Computed values

r²SCAN predicts that NH6AsO4 in I-42d has a theoretical direct band gap of 5.11 eV.